Calculated properties

According to r²SCAN+D3(BJ), the point defect Br_S (site 3 of 3) in ordered Hf0.6Zr0.4S0.6Se1.4 (P3m1, No. 156) (substitution level 1/9) has an energy of substitution of 0.51 eV.
According to PBEsol, RbO (Immm, No. 71) has a volume of 21.7 A^3/atom.
At the PBEsol level, the (010) CsInTe3 surface (P21/c, No. 14) (t_film = 19.9 Å) shows a CBM depth below vacuum of 3.25 eV.
According to PBEsol, ordered Sc0.5In0.5N (R3m, No. 160) has a static dielectric constant ε_0 of 12.6.
According to PBE, the (10-10) NbReSi surface (P-62m, No. 189) (t_film = 11.9 Å) has an average nearest-neighbour interatomic distance of 2.525 Å, a z_max − z_min of the slab's atomic positions of 10.29 Å and a minimum interatomic distance of 2.367 Å.
At the SevenNet-0 (machine-learned potential) level, the (100) Sr2HfSnO6 surface (I4/m, No. 87) (t_film = 5.6 Å) shows a γ_surf of 0.92 J/m^2.
At the r2SCAN level, a (100) slab of NbWO4 (~11 Å thick ({110} of the parent tetragonal lattice), outermost O replaced by Se) shows a mean density of states in a window of roughly ±0.2 eV centred on E_F of 0.508 states/eV per atom.
At the PBE level, ScIn2AlO6 (Cm, No. 8) shows a calculated width of the largest electronic gap close to E_F of 2.115 eV and a calculated ε(lowest unoccupied) − ε(highest occupied) of 2.115 eV.
At the PBE+D3 level, Pb substituting for Ga in In2GaP2Sb (P3m1) (1 in 4) (remark: doubtful) shows a net spin magnetization integrated over the cell of 0.407 μB and a maximum atom-resolved spin moment of 0.092 μB.
At the PBEsol level, the (110) full-Heusler FeCo2Ge surface (t_film = 4.0 Å) shows an average nearest-neighbour interatomic distance of 2.353 Å, a z_max − z_min of the slab's atomic positions of 2.256 Å and a minimum interatomic distance of 2.327 Å.
At the PBEsol level, the point defect O_i[0] in orthorhombic RuB2 (simulation box of 24 atoms) shows a mean density of states in a window of roughly ±0.4 eV centred on E_F of 0.256 states/eV per atom.
According to SevenNet-0+D3(BJ) (machine-learned potential), the point defect S_N (site 3 of 4) in alpha-Si3N4 (substitution level 1/16) has an energy of substitution of 3.20 eV.